Calculated properties

compound; space group; system; method; remark; vacuum work function [eV]
ruthenium aluminide (RuAl); Pm-3m; (201) surface plane, unreconstructed, vicinal to Al-ended (100), second lowest-energy edge termination in PBEsol at midway chemical potentials, whose least coordinated atom is Al with 8 neighbours, with 0.5 fewer Al atoms per period than the crystal and its terraces would have; LDA on rescaled PBEsol geometries; not checked against measurements; 4.52